Formula; Symmetry; System; Theory; μ(Ni) [Bohr magnetons]; μ(H) [Bohr magnetons]
Cu; Fm-3m, cubic; Ni_Cu-H_i pair, supercell of 108 sites, pair distance 3.99 Å, 1 shared host neighbour, H with 6 neighbouring Cu; DFT-r2SCAN; 0.00; 0.00